Within r2SCAN meta-GGA, hexagonal Al2 C1 Nb2 (space group P6_3/mmc, hexagonal) is found to have a shear modulus of 63.6 GPa and an elastic modulus (E) of 167 GPa.

Within r2SCAN+rVV10, monoclinic Al2 Ge1 Te2 (space group P2_1/m, monoclinic) is found to have a shear modulus of 17 GPa and an elastic modulus (E) of 41 GPa.

monoclinic O5 Sb1 V1 (space group P2/c, monoclinic) was studied in r2SCAN+rVV10, where its shear modulus equals 84 GPa and its elastic modulus (E) equals 214 GPa.

Within r2SCAN meta-GGA, tetragonal Cu2 K1 Si2 (space group I4/mmm, tetragonal) is found to have a shear modulus of 34 GPa and an elastic modulus (E) of 89 GPa.

monoclinic Ga1 La2 O6 Sc1 (space group P2_1/c, monoclinic) was studied in r2SCAN meta-GGA, where its shear modulus equals 85 GPa and its elastic modulus (E) equals 219 GPa.

Within r2SCAN+U, monoclinic Al1 In1 Ni15 O32 Si7 (space group Cm, monoclinic) is found to have a shear modulus of 100 GPa and an elastic modulus (E) of 259 GPa.

rhombohedral In2 S1 Te1 (space group R3m, rhombohedral) was studied in r2SCAN meta-GGA, where its shear modulus equals 11 GPa and its elastic modulus (E) equals 28 GPa.

orthorhombic Nb9 O32 Ru7 (space group Fmm2, orthorhombic) was studied in r2SCAN meta-GGA, where its shear modulus equals 97 GPa and its elastic modulus (E) equals 256 GPa.

Within r2SCAN+U+rVV10, Mn2O2(SeO3) (space group P-1) is found to have a shear modulus of 34 GPa and an elastic modulus (E) of 84 GPa.

Within r2SCAN meta-GGA, triclinic Au1 B1 Ge7 Ni16 Pt15 Si24 (space group P1, triclinic) is found to have a shear modulus of 79 GPa and an elastic modulus (E) of 206 GPa.

monoclinic As3 Fe2 Sb1 (space group P2_1, monoclinic) was studied in r2SCAN+rVV10, where its shear modulus equals 84 GPa and its elastic modulus (E) equals 201 GPa.

Within r2SCAN meta-GGA, Ni5Ir2Zn (space group P4/mmm) is found to have a shear modulus of 94 GPa and an elastic modulus (E) of 247 GPa.